Formula & Symmetry & System & Theory & Electron affinity (EA) [eV] \\
\hline
Bi4Te3Se3 & - & sheet & PBE+D3(BJ) & 4.8 \\
cubic BSb (boron antimonide) & F-43m & (110)-oriented surface, 9.3 Å thin film & HSEsol & 4.3 \\